Simulation summary

[DFT-r2SCAN] La6Rh5 (Pnnm), (100) surface: surface energy = 0.96 J/m²
[DFT-r2SCAN] CuNiSr2(001) (Amm2), nonmagnetic calculation: surface energy = 0.33 J/m²